Calculations on rhombohedral ordered Sc₀.₅Ga₀.₅N [No. 166] with PET-OMAD-S (machine-learned potential) (remark: without LO-TO splitting) yield a highest optical phonon frequency at Γ of 627 cm⁻¹. With PBEsol, we obtain for cubic ordered In₀.₂₅Al₀.₇₅P [No. 215] (remark: without LO-TO splitting) a highest optical phonon frequency at Γ of 423 cm⁻¹. With PBEsol, we obtain for B2 PdCu (+2.4% (001) biaxial strain) (remark: without LO-TO splitting) a highest optical phonon frequency at Γ of 222 cm⁻¹. With PET-MAD-S 1.6 (machine-learned potential), we obtain for TaWSi [P3m1] (remark: without LO-TO splitting) a highest optical phonon frequency at Γ of 403 cm⁻¹. Calculations on antifluorite Rb2S [Fm-3m] with PET-OMAD-S (machine-learned potential) (remark: without LO-TO splitting) yield a highest optical phonon frequency at Γ of 146 cm⁻¹. Calculations on tetragonal AgAlTe₂ (silver aluminum telluride) [No. 122] with PBE (remark: without LO-TO splitting) yield a highest optical phonon frequency at Γ of 302 cm⁻¹. Calculations on tetragonal ordered RuGe₀.₅Si₀.₅ [No. 123] with r2SCAN (remark: without LO-TO splitting) yield a highest optical phonon frequency at Γ of 403 cm⁻¹. Calculations on tetragonal RuCuNb₂ [No. 123] with r2SCAN (remark: without LO-TO splitting) yield a highest optical phonon frequency at Γ of 219 cm⁻¹. Calculations on trigonal Al₃NP₂ [No. 156] (+1.6% (112̄0) biaxial strain) with PBEsol (remark: without LO-TO splitting) yield a highest optical phonon frequency at Γ of 646 cm⁻¹. Calculations on CsCl-type IrAl (under an applied pressure of 10 GPa) with PBEsol (remark: without LO-TO splitting) yield a highest optical phonon frequency at Γ of 320 cm⁻¹. Calculations on hexagonal ZrMoC₂ [No. 187] with PBEsol (remark: without LO-TO splitting) yield a highest optical phonon frequency at Γ of 721 cm⁻¹. With MACE-MPA-0 (machine-learned potential), we obtain for Be [P63/mmc] (at 5 GPa) (remark: without LO-TO splitting) a highest optical phonon frequency at Γ of 729 cm⁻¹. With MACE-MPA-0 (machine-learned potential), we obtain for Ta2WN3 [P-6] (remark: without LO-TO splitting) a highest optical phonon frequency at Γ of 455 cm⁻¹. With PET-OMAD-S (machine-learned potential), we obtain for MoPt2-type VPt₂ (remark: without LO-TO splitting) a highest optical phonon frequency at Γ of 238 cm⁻¹. With PBEsol, we obtain for TiNbSiGe [Cmm2] (remark: without LO-TO splitting) a highest optical phonon frequency at Γ of 383 cm⁻¹. Calculations on osbornite (titanium nitride) with PBEsol (remark: without LO-TO splitting) yield a highest optical phonon frequency at Γ of 536 cm⁻¹. With PBEsol, we obtain for MgCdS2 [P3m1] (remark: without LO-TO splitting) a highest optical phonon frequency at Γ of 328 cm⁻¹. With PBEsol, we obtain for trigonal NiCuGa [No. 156] (remark: without LO-TO splitting) a highest optical phonon frequency at Γ of 259 cm⁻¹. With PBEsol, we obtain for tetragonal YRu₂Si₂ [No. 139] (remark: without LO-TO splitting) a highest optical phonon frequency at Γ of 403 cm⁻¹. Calculations on hexagonal Pd₂CuIn [No. 187] with PBEsol (remark: without LO-TO splitting) yield a highest optical phonon frequency at Γ of 238 cm⁻¹. Calculations on B2 ruthenium aluminide (+4.5% shear, axes [110] and [001]) with PET-OMat-S (machine-learned potential) (remark: without LO-TO splitting) yield a highest optical phonon frequency at Γ of 338 cm⁻¹. Calculations on tetragonal RuCuTi₂ [No. 123] (lattice parameters set to RuCuAl₂ values) with PBEsol (remark: without LO-TO splitting) yield a highest optical phonon frequency at Γ of 368 cm⁻¹. With PBEsol, we obtain for MgMoN2 [P63/mmc] (remark: without LO-TO splitting) a highest optical phonon frequency at Γ of 781 cm⁻¹. Calculations on B1 tantalum carbide (under an applied pressure of 5 GPa) with r2SCAN (remark: without LO-TO splitting) yield a highest optical phonon frequency at Γ of 557 cm⁻¹.